First-principles data

| compound | space group | case | theory | initial shear modulus [GPa] |
|---|---|---|---|---|
| Ti2AlN | P63/mmc | MAX-phase structure, in shear on (0001) along [1-100], other stresses relaxed | r²SCAN | 139 |